Calculated properties

Task: estimate the HSE06 ΔSCF on r2SCAN+rVV10 geometries result for a surface Zn atom (bonded to 3 O, and to Cl of the adsorbate; 0.1 Å above the adsorbate-free surface's top heavy atom; one of 3 alike) beside reacted MoO2Cl2 (split into ClMoO2 (on O and Zn) and Cl (on Zn)) on clean wz-ZnO(10-10) surface (adsorbed at a surface density of 0.75 × 10¹⁴ per cm²) (remark: its lab check passed, but had no case like this; its calibration, in a metal, may not carry over; other products may be lower).
Answer: EB(Zn 2p3/2) (adsorbate-free surface E_vac = 0, calibrated to one experimental line) 1026.79 eV